Simulation summary

DFT-PBEsol predicts that PdCo6 [C2/m, monoclinic] (+2.4% biaxial strain in the (001) plane, other dimensions held) (remark: doubtful) has a strain energy of 19.13 meV per atom.
AM05 predicts that cubic perovskite PbCsBr3 (+2% biaxial strain in the (111) plane) has a strain energy of 2.001 meV per atom and an avg. in-plane stress (+ = tension) of 0.401 GPa.
PET-OMAD-S (machine-learned potential) gives Co7Mo3Ti3 [R3m, rhombohedral] (+1.5% biaxial strain in the (11-20) plane) a strain energy of 6.868 meV per atom and an avg. in-plane stress (+ = tension) of 5.841 GPa.
DFT-PBE predicts that cubic Rb3Bi [Fm-3m] (+1.5% uniaxial strain along [111]) has a strain energy of 0.646 meV per atom and a σ (uniaxial, tension positive) of 0.283 GPa.